DFT results

C12H17NO3S (space group P-1, #2)
functional: r²SCAN+rVV10
energy above hull: 169 meV/atom
cohesive energy: 4.61 eV/atom
density: 1.41 g/cm³

Ir2Sr4Zn3 (space group C2/m, #12)
functional: r²SCAN
elastic constant (C44): 14.5 GPa
elastic constant (C55): 21.8 GPa
elastic constant (C66): 25.0 GPa
elastic constant (C15): -3.3 GPa
elastic constant (C25): -4.4 GPa
elastic constant (C35): 7.6 GPa

Sc6Ge2SbS3 (space group C2/m)
functional: r²SCAN
electrons per atom (filled shells, Sb 5s): 1.5
band centre from the Fermi level (filled shells, Sb 5s): -9.91 eV
electrons per atom (filled shells, Sb 5p): 3.9
band centre from the Fermi level (filled shells, Sb 5p): -2.85 eV
electrons per atom (filled shells, S 3p): 4.8
band centre from the Fermi level (filled shells, S 3p): -5.00 eV

NaSb2 (space group C2/m, #12)
functional: r²SCAN+rVV10
energy above hull: 14 meV/atom
cohesive energy: 2.52 eV/atom
density: 4.83 g/cm³
formation energy with spin-orbit coupling: -0.278 eV/atom